Calculated properties

When Bi4Ge3O12(100) deposited on SrO2(001) is calculated with r2SCAN+rVV10 with HSE06 band edges, the valence offset (film less substrate) is -1.31 eV. We ran HSE06 + spin-orbit coupling on the GaAs–ZnS1−xSex (x = 0.8125) heterointerface, coherently strained to (110)-oriented GaAs and found that its hole barrier from the first layer into the second is 1.016 eV, its theoretical first layer's gap is 1.304 eV and its theoretical second layer's gap is 2.358 eV. We ran r2SCAN with HSE06 band edges on Al2O3 covered by RuV (remark: a learned potential made the glass; doubtful) and found that its hole barrier is 4.186 eV. When Ba3V2O8(0001) deposited on AlF3(10-11) is calculated with r2SCAN+rVV10 with HSE06 band edges, the valence offset (film less substrate) is 8.33 eV and the conduction offset (film less substrate) is 2.93 eV. We ran DFT (r2SCAN) on In in place of Si at the interface of Y3Si5(0001) on Si(111) (0.65×10¹⁴ per cm²) (remark: a nearly equal site gives another shift; an idealized interface; this method failed its lab check) and found that its shift of the electron barrier (doped less clean) is 0.10 eV. When Yb on top of AlSb(001) is calculated with r2SCAN with HSE06 band edges (remark: this method failed a lab check: a barrier's change between two contacts on one III–V crystal; this method failed a lab check: a barrier's change between two nitrides or other such compounds on Si or Ge), the electron barrier is 0.37 eV and the hole barrier is 1.20 eV. When a LaZn(110)/Y2SiO5(20-1) stack is calculated with r2SCAN+rVV10, the shortest distance across is 2.34 Å and the interface dipole is 0.57 eV. When a WP2(010)/Ag2ZnSnS4(103) stack is calculated with r2SCAN+rVV10, the shortest distance across is 2.06 Å and the interface dipole is -0.08 eV. Experiment gives Ag on Al2O3 a Schottky barrier for electrons of 2.71 eV (film, 77 K, thermally grown AlOx, 2.5 nm, Fowler-Nordheim tunnelling onset). When Ag(001) deposited on Al2O3(11−20) (corundum structure) is calculated with r2SCAN+rVV10 with HSE06 band edges, the electron barrier is 3.35 eV. We ran r2SCAN with HSE06 band edges on Ni3Ge on top of diamond(110) (remark: this method failed its lab check) and found that its electron barrier is 4.28 eV and its hole barrier is 1.02 eV. When a LaYO3(100)/Cu3TaTe4(110) stack is calculated with r2SCAN+rVV10, the work of separation is 0.94 J/m², the shortest distance across is 1.87 Å and the interface dipole is -0.29 eV. We ran r2SCAN+rVV10 on an AlInN2(100) [wurtzite (11-20)]/SrBi2Ta2O9(100) stack and found that its work of separation is 3.38 J/m², its shortest distance across is 1.79 Å and its interface dipole is -0.88 eV. When Bi(0001) on BN(110) (zinc blende structure) is calculated with r2SCAN+rVV10 with HSE06 band edges, the electron barrier is 1.88 eV. We ran DFT (r2SCAN) on Bi in place of Si at the interface of GaP on Si(001) (1.69×10¹⁴ per cm²) and found that its energy relative to the main interface site (in place of Si, in the interior of Si) is -0.05 eV, its energy relative to the main interface site (in place of Si, in the seventh atomic layer of Si) is -0.05 eV, its energy relative to the main interface site (in place of Si, in the third atomic layer of Si) is 0.00 eV, its energy relative to the main interface site (in place of Si, in the second atomic layer of Si) is 0.00 eV and its energy relative to the main interface site (in place of Si, in the first atomic layer of Si) is 0.26 eV. We ran r2SCAN+rVV10 with HSE06 band edges on WTeS on MoTeSe (remark: this method failed a lab check: barrier for holes) and found that its hole barrier from the lower sheet into the upper is 0.236 eV. When AlInP2(100) [zincblende (110)] deposited on AlInAs2(100) [zincblende (110)] is calculated with r2SCAN+rVV10 (remark: not checked against measurements), the valence offset (film less substrate) is -0.52 eV and the conduction offset (film less substrate) is 0.16 eV.